Calculated properties

1. ZnCd₃S₃Te (P3m1, trigonal): Stillinger-Weber (force field) lowest Γ-point phonon frequency excluding acoustic modes (imaginary reported as negative) 47.68 cm^-1
2. CaCd2Zn2Te5 (R3m): LAK (remark: doubtful: it includes the strain energy of another functional's geometry) ΔE_f -0.74 eV atom⁻¹
3. vanadium(IV) sulfide (P6₃/mmc, hexagonal), constrained to the NbS₂ lattice: HSE06+D3(BJ) net magnetic moment μ 0.34 μB per atom
4. Ru₃Nb (P6₃/mmc, hexagonal), constrained to the VRu₃ lattice: r2SCAN meta-GGA mean NN distance 2.625 Å, average of the 12 shortest interatomic distances from the Nb site 2.671 Å
5. Al₂Se₂S (Cm, monoclinic): MACE-MPA-0+D3(BJ) (machine-learned potential) ΔE_f -0.95 eV atom⁻¹
6. AlLuLa₂O₆ (R3̄, rhombohedral): DFT (PBEsol) volume per atom 12.6 Å³ per atom
7. KRb₂TeH (P4/mmm, tetragonal), uniaxial strain ε = +3% along [100]: r2SCAN meta-GGA (remark: without LO-TO splitting) highest phonon wavenumber at q = 0 (without LO–TO splitting) 711 cm^-1
8. PtCo₃Fe₂ (P4mm, tetragonal): HSE06 hybrid DFT (remark: doubtful: the cell isn't fully relaxed) computed band gap 0.00 eV
9. AlCuCsF₆ (C2, monoclinic): PBEsol+SOC computed band gap 0.31 eV
10. CaSrBaSiCl₂ (Imm2, orthorhombic): MS0 (remark: doubtful: it includes the strain energy of another functional's geometry) alloy formation enthalpy from the Immm parent compounds Ba₂SrSiCl₂ and SrCa₂SiCl₂ 14.44 meV/atom
11. ordered Ge₀.₃₇₅Si₀.₆₂₅ (R3m, rhombohedral): Tersoff (force field) lowest Γ-point phonon frequency excluding acoustic modes (imaginary reported as negative) 78.86 cm^-1
12. PdKCsCl₄ (Pmmm, orthorhombic), biaxial ε_∥ = -1.5%, (001) plane: r2SCAN meta-GGA E(ε) − E(0) 1.345 meV/atom, avg. in-plane stress (+ = tension) -0.442 GPa
13. molybdenum(IV) telluride (P6̄m2, hexagonal), biaxial ε_∥ = +3%, (0001) plane: HSE06 hybrid DFT computed band gap 1.11 eV [experiment: unstrained MoTe2 (P63/mmc): band gap 1.0 eV (single crystal, resistivity versus temperature)]
14. PtRu₂Nb (P4/mmm, tetragonal), under +1.12% shear between [100] and [001]: DFT (PBEsol) DOS within ~0.2 eV of E_F 0.765 states/eV per atom, mean magnitude of the group velocity on the Fermi surface 4.623 10⁵ m/s, E(ε) − E(0) 1.309 meV/atom, shearing stress (τ) 2.569 GPa
15. Al₄Ba₂Si₃As (P4̄m2, tetragonal): SG4 volume per atom 21.5 Å³ per atom
16. HfTeSe₂S₂ (P1̄, triclinic): HSE06+D3(BJ) volume per atom 23.6 Å³ per atom
17. Zr2GaC (C2/m): optB88-vdW DOS within ~0.4 eV of E_F 0.403 states/eV per atom
18. Ni2AuCd (P4/mmm), +1% uniaxial strain along [100]: r2SCAN meta-GGA volume per atom 14.2 Å³ per atom
19. SnCaSrO₄ (Pmc2₁, orthorhombic): PBEsol+D3(BJ) electron band mass 0.36 m_e
20. NiRhWV (Pmmm, orthorhombic): r2SCAN meta-GGA K_0 270 GPa
21. Ag₂AsS₃ (Imm2, orthorhombic), biaxial ε_∥ = -4.5%, (100) plane: DFT (PBEsol) largest As–ligand distance in the first coordination shell 2.399 Å, ε_⊥ (normal to the (100) plane) 3.207 %
22. FeV₂NbTi₂ (C2/m, monoclinic): DFT (PBEsol) (remark: without LO-TO splitting) highest phonon wavenumber at q = 0 (without LO–TO splitting) 387 cm^-1
23. Ta₂Se (P4/nmm, tetragonal), uniaxial strain ε = -1.6% along [110]: MN15-L DOS within ~0.2 eV of E_F 0.629 states/eV per atom
24. LaSi₂TaO₈ (I4̄m2, tetragonal): HSE06 hybrid DFT computed E_g (direct) 4.755 eV, hole effective mass m_h* harmonically averaged over directions 1.196 m_e
25. L12 TiCo3 (Pm-3m), -2.4% biaxial strain in the (111) plane: r²SCAN+rVV10 (remark: doubtful) DOS within ~0.2 eV of E_F 0.818 states/eV per atom, mean magnitude of the group velocity on the Fermi surface 2.871 10⁵ m/s, spin polarisation of the electronic states near the Fermi level -91.34 %, highest spin moment of any atom 1.231 Bohr magnetons
26. Cu₂SrTe₂ (I4/mmm, tetragonal), uniaxial strain ε = +1.2% along [100]: r2SCAN meta-GGA lowest Γ-point phonon frequency excluding acoustic modes (imaginary reported as negative) 10.21 cm^-1
27. ordered Mg₀.₅Zn₀.₅Ti (P4mm, tetragonal): MACE-MPA-0 (machine-learned potential) (remark: doubtful: it relaxed to a cell whose proportions differ from the given one's by over 8%) stiffness matrix element C44 62.75 GPa, Poisson's ratio (Voigt–Reuss–Hill average) 0.301, polycrystalline longitudinal sound velocity 5.430 km s⁻¹, polycrystalline transverse sound velocity 2.896 km s⁻¹, elastic Debye temperature θ_D 370.4 K
28. HfCuAs₂ (R3̄m, rhombohedral): DFT (PBEsol) DOS within ~0.2 eV of E_F 0.584 states/eV per atom, mean magnitude of the group velocity on the Fermi surface 5.131 10⁵ m/s
29. Lu3Sc3TaO12 (R3): MACE-MPA-0 (machine-learned potential) K_0 155 GPa
30. InAlHgSe₄ (I4̄, tetragonal): DFT (PBEsol) K_0 32 GPa
31. BaBO3 (P1): DFT (PBEsol) G_VRH 19.53 GPa, Young's modulus (Voigt–Reuss–Hill average) 51.08 GPa, Poisson's ratio (Voigt–Reuss–Hill average) 0.308, polycrystalline longitudinal sound velocity 4.086 km s⁻¹, polycrystalline transverse sound velocity 2.154 km s⁻¹
32. ZnV₃ (Cmmm, orthorhombic): r2SCAN meta-GGA ΔE_f -0.04 eV atom⁻¹